Simulation summary

## CaClI (C2/m), 1.5 GPa
rVV10 results
atomic volume: 31.8 Å³ per atom

## MgLaGe$_2$ (P4/mmm)
PBEsol results
Debye temperature from elastic constants: 305.8 K

## Na$_3$Sr$_3$AsSb$_2$ (P$\bar{6}$2m), 6 GPa
HSE06 results
lowest optical-branch frequency at the BZ center (negative for an imaginary mode): 99.37 cm-1

## MgTiPtCu (F$\bar{4}$3m), in the MgTiPtPd lattice
LDA results
DOS within ~0.2 eV of E$_F$: 0.855 states/eV per atom
average Fermi velocity: 3.016 10⁵ m/s

## LaCoSi (P4/nmm)
r2SCAN+SOC results
total magnetic moment per atom: 0.11 Bohr magnetons per atom

## ordered Ge$_{0.375}$Si$_{0.625}$ (R3m), +0.8% uniaxial strain parallel to [0001]
GFN1-xTB (tight binding) results
remark: without LO-TO splitting
highest Γ-point phonon frequency: 440 cm-1

## IrSn (Cmcm)
HISS results
calculated band-gap energy: 0.00 eV

## ScGaY2N4 (Cmmm)
r2SCAN results
atomic volume: 12.9 Å³ per atom

## YLuRu$_4$Ge$_2$Si$_2$ (Amm2)
rev-vdW-DF2 results
DOS within ~0.4 eV of E$_F$: 0.513 states/eV per atom
ΔH$_{mix}$ relative to YRu$_2$GeSi (I4mm) and LuRu$_2$GeSi (I4mm): 0.609 meV atom⁻¹

## Sr$_2$NBr (R3m)
GW (G0W0@r2SCAN) results
calculated band-gap energy: 2.87 eV

## Pd$_2$AsTe (P$\bar{6}$m2)
mBEEF results
DOS within ~0.2 eV of E$_F$: 0.485 states/eV per atom
average Fermi velocity: 6.077 10⁵ m/s

## V2MoSi (P42/mmc)
LAK results
remark: doubtful: it includes the strain energy of another functional's geometry
formation energy: -0.44 eV atom⁻¹

## ZrMoSe$_3$Te (P3m1), -0.5% equibiaxial strain in (0001)
HSE06 results
calculated band-gap energy: 0.00 eV

## Ti2TaIr (P42/mmc)
WC results
DOS within ~0.2 eV of E$_F$: 1.057 states/eV per atom

## WSTe (P$\bar{6}$m2)
LDA results
remark: doubtful: it includes the strain energy of another functional's geometry
formation energy: -0.44 eV atom⁻¹

## Ag$_6$InSb (P$\bar{6}$m2)
r2SCAN results
formation energy: 0.01 eV atom⁻¹

## AlRu$_2$B$_2$ (P4/mbm)
AM05 results
atomic volume: 10.1 Å³ per atom

## Ti$_2$NbW$_3$N$_6$ (R3)
PBEsol results
elastic stiffness constant C$_{33}$: 844.3 GPa
elastic stiffness constant C$_{44}$: 286.3 GPa
isotropic Poisson ratio (VRH): 0.237
aggregate compressional wave velocity V$_P$: 7.560 km s⁻¹
shear sound speed (polycrystalline): 4.439 km s⁻¹
Debye temperature from elastic constants: 683.7 K

## MgYIr$_2$Ga$_2$ (P$\bar{3}$m1), -1% equibiaxial strain in (0001)
PBEsol results
DOS within ~0.2 eV of E$_F$: 0.291 states/eV per atom
strain energy per atom: 2.982 meV atom⁻¹
mean biaxial stress (tension positive): -2.898 GPa

## LiTaRuGe (F$\bar{4}$3m)
PBEsol results
m$_e$*: 0.37 m0

## Mn$_2$InSbO$_6$ (R3), in the Mg$_2$InSbO$_6$ lattice
HSE06 results
total magnetic moment per atom: 1.00 Bohr magnetons per atom

## CaPtPb2O6 (Cmmm)
r2SCAN results
lowest optical-branch frequency at the BZ center (negative for an imaginary mode): 72.02 cm-1

## KTlInNbTe$_4$ (I222)
r2SCAN results
formation energy: -0.58 eV atom⁻¹

## Zr$_4$AlC$_2$As (P$\bar{6}$m2)
PET-OMAD-S (machine-learned potential) results
lowest optical-branch frequency at the BZ center (negative for an imaginary mode): 85.88 cm-1

## Ca$_2$IrPtN$_2$ (Pmmm)
HSE06 results
calculated band-gap energy: 0.00 eV

## LiAgP2 (C2/m)
HSE06 results
atomic volume: 19.4 Å³ per atom

## YSeI (Pmmn), -3% equibiaxial strain in (001)
rVV10 results
atomic volume: 34.5 Å³ per atom

## Mo2RuNi (P4/mmm)
r2SCAN results
a-axis length: 3.790 Å
c-axis length: 3.818 Å
mass density: 10.65 g/cm³
mean nearest-neighbour distance: 2.680 Å
shortest interatomic distance involving Ru: 2.680 Å

## MnSnF$_6$ (Fm$\bar{3}$m)
r2SCAN+SOC results
remark: not the ground state; doubtful
hole effective mass m$_h$* harmonically averaged over directions: 2.061 m0

## Al3B3As4Sb2 (P3m1), -0.75% biaxial strain in the (0001) plane
r2SCAN results
lowest optical-branch frequency at the BZ center (negative for an imaginary mode): 43.39 cm-1

## HfRuIrAl (F-43m), on the lattice of TiRuIrAl
HSE06 results
calculated band-gap energy: 0.76 eV

## CaPdBi2O6 (R3)
HSE06 results
calculated band-gap energy: 2.33 eV